Simulation summary

| Crystal | Symmetry | System | Functional | Remark | Result |
|---|---|---|---|---|---|
| Mo6Ta2TiZr | Amm2 | - | HISS | - | calculated bandgap energy 0.00 eV |
| NiSrSi | P4/nmm | - | PBEsol+DMFT | - | highest long-lived on-site d-electron moment in the paramagnetic (PM) phase 0.060 Bohr magnetons; max. instantaneous d moment 0.975 Bohr magnetons; mass enhancement m*/m 1.106 |
| Nb3CuAu2Zn6 | Cmmm | -3.6% uniaxial strain along [010], other dimensions held | DFT-r2SCAN | without LO-TO splitting | highest Γ-point phonon frequency 253 1/cm |
| Sr4Br3Cl5 | Pm | +5.4% shear strain between [100] and [010] | HSE06+BSE | - | 589 nm refractive index with excitonic contributions included 1.862 |
| GeBiTe2Se | C2 | +0.5% biaxial strain in the (001) plane | HSE06+D3(BJ) | - | calculated minimum direct energy gap 0.442 eV; strain-induced change in total energy 0.372 meV per atom; direction-averaged in-plane stress σip (positive for tension) 0.397 GPa |
| InZrSc | I4mm | - | DFT-PBEsol | - | density of electronic states g(E) within roughly 0.2 eV on either side of the Fermi level 0.693 states/eV per atom; average vF 3.547 10⁵ m/s; G_Hill 41.41 GPa; Young's modulus E in the Hill approximation 107.1 GPa; second-order elastic constant C11 142.9 GPa; second-order elastic constant C12 35.96 GPa |
| Cd3PbTeSSe2 | Cm | - | DFT-PBEsol | - | static dielectric constant ε0 14.0 |
| Cu5W | R32 | on the lattice of WPt5 | DFT (LDA) | - | spin polarisation near the Fermi level 11.32 %; maximum spin magnetic moment on a single atom 0.493 Bohr magnetons |
| Sc2CSb | P63/mmc | - | MS1 | - | V/N 18.2 Å³/atom |
| Zn2PdRu | Fm-3m | - | DFT-r2SCAN | - | E_form -0.22 eV atom⁻¹ |
| MnTaS4 | P2/m | - | DFT (LDA) | - | net spin moment 0.45 μB/atom |
| alpha-ThSi2-type LaSi2 | - | - | DFT-PBEsol | - | V/N 21.0 Å³/atom |
| Al2In3P4Sb | R3m | - | DFT-HSE06 | - | calculated minimum direct energy gap 0.257 eV |
| MgKCsSe2 | I-4m2 | - | DFT-HSE06 | - | volumetric mass density 3.294 g/cm³; average distance from each atom to its closest neighbor 3.131 Å; cell length a 4.852 Å; lattice constant c 15.17 Å; mean distance between the potassium site and the 4 closest atoms 2.893 Å |
| GaHf2C | R-3m | - | DFT-HSE06 | - | V/N 16.3 Å³/atom |
| AlMo5 | Cmmm | - | DFT-HSE06 | - | E_form -0.05 eV atom⁻¹ |